Simulation summary

Calculations on orthorhombic TbNi(SO4)(OH)3 (Pnma, orthorhombic) with r2SCAN+U yield a bulk modulus B of 83 GPa.
Calculations on the (221) surface of VCo (Pm-3m) with r²SCAN yield a surface energy σ of 3.01 J/m2.